Si2Se (Cmcm, No. 63) by r2SCAN -> average volume per atom 23.6 Å³/atom